First-principles data

[r2SCAN ΔSCF on r2SCAN+rVV10 geometries] clean Mo(110), surface Mo atom (bonded to 10 Mo, and to Cl of the adsorbate; level with the adsorbate-free surface's top heavy atom; one of 5 alike) beside reacted SiH2Cl2 (split into SiH2 (on Mo) and 2 × Cl (on Mo)), areal coverage of 0.89 per square nanometer (remark: its lab check passed, but had no case like this; other products may be lower): Fermi-referenced Mo 3d5/2 XPS binding energy calibrated to a single measured peak = 227.76 eV, Mo 3d5/2 core-level shift with respect to the substrate line = -0.14 eV, initial-state contribution to the substrate-referenced molybdenum 3d5/2 binding-energy shift = 0.00 eV, final-state component of the Mo 3d5/2 CLS (referenced to the substrate line) = -0.14 eV